Within DFT (r2SCAN), oxygen vacancy near the interface of germanium (001) with Al2O3 (0.4 Å into the amorphous Al2O3 from interface 1, the upper (001) face of Ge against Al2O3, at a site bonded to 1 Al + 2 Ge, Fermi level at the VBM of Ge, against O2 molecules) (remark: one site in one model; not converged with the cell's size; not checked against measurements) is found to have a ΔEf, charge state 0 of 3.35 eV. Within ωB97M-V/SMD//B3LYP-D4, the third saddle point along the reaction path for Mo–O bond rupture by HF in water-solvated MoO2(OH)-OMoO2OH (cluster model for MoO3) (6 further explicit waters, etchant at 1 mol/L, a path on which the metal first binds the new group; at this point: Mo-O breaks) is found to have a Wiberg bond index of the Mo–O bond to the leaving group of 0.08, a charge of the central Mo in Knizia's intrinsic atomic orbital scheme of 1.96 e and a partial charge on the leaving oxygen from intrinsic atomic orbital analysis of -0.81 e. the reaction Ru(chd)(CO)3* → Ru(cyclo[CH2CHCHCHCHCH])(CO)3* + H* on Al-terminated RuAl(100) precovered with 1.2 chd per nm² (1.61 nm² cell, chd: 1,3-cyclohexadiene) was studied in RPBE//rev-vdW-DF2 (remark: the reactant is unbound in this method, so this means little), where its activation barrier relative to the adsorbed reactant equals 1.34 eV. Au on Mo's site in 2H-MoTe2 in P63/mmc (with chemical potentials relative to the elements of 0 eV for Au and 0 eV for Mo) was studied in r2SCAN+rVV10 with HSE06 band edges (remark: not checked against measurements), where its defect formation energy of the +1 charge state for EF at the valence band edge equals 2.96 eV, its defect formation energy of the 0 charge state for EF at the valence band edge equals 3.39 eV, its defect formation energy of the -1 charge state for EF at the valence band edge equals 4.12 eV and its formation energy ΔEf with the Fermi level at the center of the bandgap equals 3.39 eV. Within harmonic transition-state theory on optB88-vdW//rev-vdW-DF2, the reaction SiHCl3* → SiHCl2* + Cl* on Si-terminated IrSi(011) (axes b < a < c) precovered with 7.6 Si per nm² (1.57 nm² cell) (remark: the same calculation in rev-vdW-DF2 missed its lab check on clean surfaces' barriers; the surface itself rearranges; a pose with a barely broken bond is lower; an adsorbed state may be short-lived; the saddle is mainly another motion than the bond's breaking) is found to have a log10(k_rev/s⁻¹) at 300 °C, per site at unit coverages of 0.1. Within r2SCAN+rVV10, rock salt GaN with Be on 4.17% of the cation sites and Zr on 4.17% of the cation sites (stress-free, one quasi-random Ga44Be2Zr2N48 cell) (remark: not checked against measurements) is found to have a cell parameter a of 4.231 Å. the aqueous Si(NHSiH3)(OSiH3)(OH)-OSiH3 + HF reaction (Si–O cleavage, silicon oxynitride cluster model) (3 further explicit waters, etchant at 1 mol/L, associative path) was studied in r2SCAN-D4/SMD//B3LYP-D4 (remark: this method missed its lab check), where its ΔGRC relative to isolated reactants (T = 25 °C) equals 14.4 kJ mol⁻¹. Within DFT (PBEsol), the band of the less bonded S-H stretch of hydrogen-bonded SH2 bonded to Zn (one mode per cell) on zinc-blende ZnS(110), with one H2S for each top Zn, a third of them split into SH and H (1.2 nm² cell) is found to have an avg. bond length (stretching bonds) of 1.393 Å.